Q: What does PBE0-D3(BJ)//ωB97X-D3(BJ) give for the gas-phase dissociative ionization e⁻ + AlMe2Et → AlMeEt + CH3⁺ + 2 e⁻ (remark: not checked against measurements)?
A: The thermochemical threshold energy at 0 K is 13.35 eV.

Task: estimate the PBEsol ΔSCF on r²SCAN+rVV10 geometries result for a Cl atom (bonded to Al; one of 2 alike) of intact adsorbed AlCl3 on amorphous Al2O3 with 7.2 F per nm² (coverage 0.90 per nm²) (remark: its lab check passed, but had no case like this; one small patch, and a learned potential made the glass; the surface is metastable, as it has a lower form; a bond of the surface opens).
Answer: core-level Cl 2p3/2 binding energy (from the vacuum level of the adsorbate-free surface, calibrated to one measured line) 205.14 eV

Task: estimate the DD-PBE0 result for Cl on O's site in amorphous In-Ga oxide (In:Ga = 1:5) (at an O site originally bonded to Ga at 1.89 Å, Ga at 1.93 Å, Ga at 2.06 Å, Ga at 2.28 Å) (remark: a learned potential made the glass; not checked against measurements; one site in one model; includes a lasting rearrangement of the glass; a lower form of another sort isn't counted).
Answer: reaction energy of filling the O vacancy (negative if favourable) (from ½Cl2, charge 0 when empty and +1 when filled, Fermi level at the conduction band minimum) -1.47 eV and reaction energy of filling the O vacancy (negative if favourable) (from ½Cl2, charge +2 when empty and +1 when filled, Fermi level at the conduction band minimum) -2.10 eV

Task: estimate the optB88-vdW//rev-vdW-DF2 result for cyclo[CCHCHCHCH] adsorbed on Si-terminated CoSi2(111) precovered with 16.1 Si per nm² (1.12 nm² cell) (remark: the same calculation in rev-vdW-DF2 missed its lab check on clean surfaces).
Answer: formation energy (against CH4(g) and H2(g)) 5.78 eV and change in adsorption energy from the clean surface (positive if weaker) 0.13 eV

Q: What does r²SCAN+rVV10 give for Si-doped tetragonal HfO2 (P42/nmc) with 6.25% of the cation sites substituted (epitaxial constraint: polar phase (111), biaxial strain -1%, orientation of lowest energy for this phase, 1 SQS, Hf30Si2O64) (remark: not checked against measurements; the tetragonal cell is distorted, and is tetragonal only on average)?
A: The mean optical permittivity is 4.62.

Q: What does rev-vdW-DF2//r²SCAN+rVV10 give for the etch reaction LaF3(s) + pyridine(g) → LaF3(py)(g) (py = pyridine) of solid LaF3 in P-3c1 (remark: only r2SCAN+rVV10 has a lab check's verdict)?
A: The overall reaction energy per atom removed is 2.90 eV.

Q: What does r²SCAN with semicore states give for an O atom (bonded to 1 In, 1 Ga and 2 Zn at 1.90 to 2.19 Å) in reduced-density amorphous InGaZnO4 (ρ = 5.24 g cm⁻³) (defect-free, melt-quenched sample 5) (remark: such values missed their lab check; a learned potential made the glass; the sign means little, as η is near 1)?
A: The quadrupole coupling C_Q of ¹⁷O is -3.08 MHz.

Q: What does scalar-relativistic r²SCAN give for the isolated neutral S–Re diatomic system (lowest electronic state found, unrestricted calculation)?
A: The net number of unpaired spins (1.2 Å apart) is 1, the net number of unpaired spins (1.3 Å apart) is 1, the net number of unpaired spins (1.4 Å apart) is 1, the net number of unpaired spins (1.5 Å apart) is 1, the net number of unpaired spins (1.6 Å apart) is 1 and the net number of unpaired spins (1.8 Å apart) is 3.

Task: estimate the r²SCAN+rVV10 result for In(acac)3 adsorbed on hydroxylated β-Ga2O3(010), with 5.8 terminal OH and 5.8 bridging OH per nm² (coverage 0.49 per nm², intact) (remark: partly dissociated, with a bond stretched by over 18%).
Answer: net Bader charge on the adsorbate 0.01 e and vacuum level shift on adsorption -0.61 eV

Task: estimate the r²SCAN ΔSCF result for an In atom (neighbours O at 2.05, 2.14, 2.15, 2.16, 2.29 and 2.48 Å; nearest metal Zn at 2.98 Å) in amorphous In-Ga-Zn-O (In:Ga:Zn = 1:1:2) (defect-free, melt-quenched sample 5) (remark: not checked against measurements; a learned potential made the glass).
Answer: core-level In 3d binding-energy shift (relative to its element's mean in the defect-free film) -0.16 eV

Q: What does rev-vdW-DF2 give for Sc(CH3C(O)CHC(CH2)O)* → Sc* + CH3C(O)CHC(CH2)O* on Al3Sc(111) (mixed Al/Sc termination) (remark: this method puts whole depositions too far uphill)?
A: The reaction energy (each species adsorbed separately) is 1.31 eV.

Q: What does transition-state theory on optB88-vdW//r²SCAN+rVV10 give for the reaction Si(nBu)(OH)3 → C4H11O3Si* + H* (by O-H scission, opening one of the surface's Si-N bonds; Si(nBu)(OH)3 = butyltrihydroxysilane) on a-Si3N4 surface bearing 4.3 NH2 groups and 4.3 NH groups per nm² (lateral cell area 1.16 nm², under 10 Pa of gas) (remark: r2SCAN+rVV10 missed its lab check on sticking probabilities; crowded by its periodic images; its edge-sharing tetrahedra may be unusually reactive; one patch of a glass that a learned potential made; the product can fall back, so it assumes a further step that takes 1 s; the slab has a lower form)?
A: The log10 of the net rate per site in s⁻¹, ignoring competing reactions (150 °C) is 0.5, the log10 of the net rate per site in s⁻¹, ignoring competing reactions (250 °C) is 0.8, the log10 of the net rate per site in s⁻¹, ignoring competing reactions (350 °C) is -0.6 and the log10 of the net rate per site in s⁻¹, ignoring competing reactions (450 °C) is -2.8.